First-principles data

Formula; Space group; Case; Theory; Remark; Relaxation energy in charge state +1, from the equilibrium geometry of charge state 0 [eV]; Huang–Rhys S of the final charge state +1 after a vertical transition at the geometry of charge state 0; Effective mode energy in charge state +1, one-dimensional +1/0 configuration coordinate [meV]; Relaxation energy in charge state 0, from the equilibrium geometry of charge state +1 [eV]; Huang–Rhys S of the final charge state 0 after a vertical transition at the geometry of charge state +1; Effective mode energy in charge state 0, one-dimensional +1/0 configuration coordinate [meV]
3C-SiC; F-43m; Ag on Si's site, net spin 2 μB at charge +1 and 3 μB at charge 0; DD-r²SCAN; such values missed their lab check; 0.20; 2.8; 55; 0.21; 2.8; 58